Computed values

Calculations on ordered Ba0.25Ca0.75Se (space group P4/mmm, tetragonal) (at a pressure of 8 GPa) with PET-MAD-S 1.6 (machine-learned potential) yield a volume per atom of 25.6 Å³ per atom.